DFT results

vacant O site in amorphous In–Zn oxide (In:Zn = 1:1), 162-atom supercell, sample 6 by DD-PBE0 (remark: a learned potential made the glass; not checked against measurements) -> (+2/0) charge transition level below the conduction band minimum, between the most stable site of each charge state 0.07 eV
isolated neutral Sc–Se diatomic system, lowest electronic state found, unrestricted calculation by scalar-relativistic r2SCAN -> N$_{α}$ − N$_{β}$ at R = 1.2 Å 3, N$_{α}$ − N$_{β}$ at R = 1.3 Å 3, N$_{α}$ − N$_{β}$ at R = 1.4 Å 3, N$_{α}$ − N$_{β}$ at R = 1.5 Å 1, N$_{α}$ − N$_{β}$ at R = 1.6 Å 1, N$_{α}$ − N$_{β}$ at R = 1.8 Å 1
amorphous InGaZnO4 of low density (4.75 g/cm³), O atom (bonded to 1 In, 1 Ga and 1 Zn; 3.70 Å from the defect) at an O vacancy (charge 0; the missing O was bonded to 3 In; nearest metals In at 1.8 Å, In at 1.9 Å, In at 2.3 Å, Ga at 3.2 Å and Zn at 3.6 Å) by r²SCAN (remark: not checked against measurements; a learned potential made the glass; with the core hole its sign may differ) -> ΔE$_{B}$(O 1s, initial state) with respect to the pristine-film O average 0.10 eV, initial-state contribution to the O 1s binding energy shift, referenced to the same atom with no defect present 0.03 eV
reaction Rh(C2H4)2(Cp)* + H* → Rh(C2H4)2* + CpH* on Rh(111) by r2SCAN+rVV10//rev-vdW-DF2 (remark: this method puts whole depositions too far uphill; the slab's lower magnetic state isn't used) -> surface reaction energy ΔE, each adsorbate in its own cell -1.38 eV
SiI3 adsorbed on Sc/Si-terminated ScSi(010) (axes c < a < b) by optB88-vdW//rev-vdW-DF2 (remark: the same calculation in rev-vdW-DF2 missed its lab check; the program warned about an electronic state; some starts fell apart, so it may be short-lived) -> reaction energy to form it from the gases HI, SiH$_{4}$ and H$_{2}$ -5.22 eV
C54 TiSi$_{2}$ (Fddd), pair made of a vanadium substitutional on titanium and a titanium vacancy defect, in the most stable geometry along its diffusion pathway by RPBE (remark: a rival form or path lies close; not checked against measurements) -> Ω$_{rel}$ -8.6 Å³
the gas-phase dissociative ionization e⁻ + SiBr(NMe2) → SiBr⁺ + NMe2 + 2 e⁻ by ωB97M-V//ωB97X-D3(BJ) (remark: not checked against measurements) -> reaction threshold energy from thermochemistry at 0 K 11.14 eV
gas-phase dissociative ionization e⁻ + SiMe3(nPr) → SiMe2(nPr) + CH3⁺ + 2 e⁻ by B2GP-PLYP-D3(BJ)//ωB97X-D3(BJ) (remark: not checked against measurements) -> reaction threshold energy from thermochemistry at 0 K 13.64 eV
gas-phase oxidative addition Rh(EtCp) + NH3 → RhH(EtCp)(NH2) by ωB97M-V//ωB97X-D3(BJ) (remark: this method missed its lab check on activation energies) -> ΔH‡(298 K) relative to separated reactants on the triplet surface 24.4 kJ/mol
gas-phase reaction MoO2Br2 + HOSiH2OSiH2OH → MoO(OSiH2OSiH2OH)(OH)Br2, path: proton relay through the neighboring OH; second reactant: a molecular model of a pair of neighbouring silanols; surface modeled: silica by ωB97M-V//ωB97X-D3(BJ) (remark: not checked against measurements; the direct proton transfer may be lower) -> enthalpy barrier at 298 K with respect to the free reactants on the singlet potential energy surface 39.6 kJ/mol
reaction of SiH(NH$_{2}$)$_{2}$-NHSiH$_{3}$ (H-rich nitride or polysilazane model cluster) with liquid water to break the Si–N bond with the aid of H$_{3}$PO$_{4}$, 3 additional explicit water molecules, 1 M etchant, associative mechanism by PBE0-D3(BJ)/SMD//B3LYP-D4 (remark: this method missed its lab check; no saddle was found, so a constrained structure stands in for it) -> Gibbs energy of the eighth transition state relative to the separated reactants (Si-N breaks, 25 °C) -27.1 kJ/mol
α-quartz SiO$_{2}$ (P3$_{2}$21), pair made of a gallium substitutional on silicon and the hydrogen interstitial, spin-1/2 center with charge +1 and roughly C1 symmetry by r2SCAN on HSE06 geometries (remark: HSE06, which gave the structure, may spread the hole too far) -> sum of Ga atomic spin populations -0.01 electrons, sum of H atomic spin populations 0.00 electrons, sum of O atomic spin populations 1.03 electrons, sum of Si atomic spin populations -0.03 electrons